{"compound": "SiH4 adsorption complex on clean Pd(111)", "system": "coverage 0.95 per nm², reacted: split into SiH (on Pd) and 3 × H (on Pd), 3 Si-H bonds opened", "method": "rev-vdW-DF2", "minimum Si-Pd distance between adsorbate Si and surface Pd [angstrom]": 2.24}